DFT results

compound; space group; case; theory; surface energy σ [J/m^2]
(110)-oriented half-Heusler TiNiSn surface; No. 216; TiNiSn termination above TiNiSn; DFT (r2SCAN); 2.03